DFT results

With PET-OMAD-S (machine-learned potential), we obtain for an atomically thin sheet of Mo3Nb2VS12 a ΔE_mix vs. isostructural 2D MoVS4 and 2D MoNbS4 of 1.601 meV atom⁻¹.
Calculations on an atomically thin sheet of Mo3NbV2S12 with PBE yield a ΔE_mix vs. isostructural 2D MoVS4 and 2D MoNbS4 of 2.095 meV atom⁻¹.